DFT results

| Compound | Symmetry | Theory | Distance to the next valence band [eV] |
|---|---|---|---|
| rhombohedral CuScOS | No. 166 | DFT (r2SCAN) | 0.00 |
| monoclinic Tl2ZnI4 | No. 4 | r²SCAN+rVV10 | 0.03 |
| SrRh2(SeO3)4 | P2/m | DFT (r2SCAN) | 0.14 |
| HgGa2Po4 | I-4 | r²SCAN+rVV10 | 0.00 |
| Re2P5 | P-1 | DFT (r2SCAN) | 0.25 |
| ZnIn2Te4 | I-4 | r²SCAN+rVV10 | 0.00 |
| tetragonal LaYS2F2 | No. 99 | DFT (r2SCAN) | 0.00 |
| C31H32BrN3O3 | P1 | r²SCAN+rVV10 | 0.04 |